[r2SCAN+rVV10, with faces that a learned potential relaxed and DFT didn't] NaZn3GaS5 (space group P212121): 5 nm particle formation energy from slabs optimized with a machine learning potential rather than DFT = -0.899 eV atom⁻¹
[r2SCAN, with faces that a learned potential relaxed and DFT didn't] Si4N5 (space group C2/m): 5 nm particle formation energy from slabs optimized with a machine learning potential rather than DFT = -0.964 eV atom⁻¹